When ScAlN2 [Cm] is calculated with PBEsol, the volume is 12.1 Å³ per atom.

When cubic perovskite LaAlO₃ (+3% uniaxial strain along [110], other dimensions held) is calculated with HSE06@PBE, the calculated E_gap is 4.85 eV. Experimentally, unstrained LaAlO3 (perovskite, R-3c) has a band gap of 5.6 eV.

We ran PBEsol on CdZnSe₂ [#156] (+1.5% uniaxial strain along [0001]) and found that its volume is 25.3 Å³ per atom.

When Ta5Pt3Si8 [Pm] is calculated with PET-OMAD-S (machine-learned potential), the volume is 14.9 Å³ per atom.

We ran PBE on PdMn [#123] (on the lattice of NiMn) and found that its lowest q = 0 optical phonon frequency ν_opt (minus sign if imaginary) is 283.2 cm-1.

We ran PBE0@PBE on HfWO5 [Pmn21] (at 10 GPa) and found that its calculated E_gap is 2.99 eV.

We ran PW91 on Ta₃Hf₂C₅ [#12] and found that its DOS near E_F (about ±0.2 eV) is 0.269 states/eV per atom.

We ran PBE on IrBi₂ [#14] and found that its volume is 26.1 Å³ per atom.